DFT results

Calculations on an In atom (with a share of the trapped electrons; neighbours O at 2.11, 2.12, 2.22 and 2.41 Å; nearest metal In at 2.88 Å; 4.34 Å from the defect) at interstitial H (charge -1; as a hydroxyl; nearest metals Ga at 2.5 Å, Zn at 2.5 Å, In at 2.6 Å, In at 2.6 Å and Zn at 3.3 Å) in a-InGaZnO4 (cooling rate 3 K/ps) with r2SCAN ΔSCF (remark: not checked against measurements; a learned potential made the glass; it may ionize in a larger cell; metals trap two of the electrons, and in HSE06 such forms are almost never as stable as charge +1; without the cell's charged background, about 0.2 eV higher per unit of positive charge) yield an EB(In 3d) − ⟨EB(In 3d, defect-free film)⟩ of -0.93 eV.